Task: estimate the r2SCANh result for ScNb3O6 [P6322, #182].
Answer: volume 11.8 Å³/atom

Q: What does r²SCAN give for TlPb6BiNiSi6O21 [P-1, #2]?
A: The volume is 14.9 Å³/atom.

Q: What does r²SCAN give for Nb3Re2N4 [P63/mmc, #194]?
A: The volume is 11.0 Å³/atom.

Task: estimate the r²SCAN result for Al2CO [Pmc21].
Answer: volume 11.1 Å³/atom